Li2CeP2 (P-3m1): theory against experiment

Density. Calculations give 3.61 g/cm³ with r²SCAN and 3.64 g/cm³ with r2SCAN+rVV10. Experiment gives 3.41 g/cm³ (anti-Ce2O2S (La2O3) type) and 3.45 g/cm³ (hexagonal, X-ray density, X-ray diffraction).